formula  system  method  remark  result
gaseous RuH4F  -  ωB97M-V//ωB97X-D3(BJ)  -  ground-state spin degeneracy 2S+1 2
gaseous V(NCO)4⁻  anion of: tetrakis(isocyanato)vanadium  ωB97M-V//ωB97X-D3(BJ)  -  spin degeneracy of the electronic ground state 3
gaseous Nb(CH2)(CH3)2Cl2  -  ωB97M-V//ωB97X-D3(BJ)  a species has a lower, rearranged form  ground-state spin degeneracy 2S+1 2
gaseous Mo(CH3)2Cl3  -  ωB97M-V//ωB97X-D3(BJ)  -  ground-state spin degeneracy 2S+1 2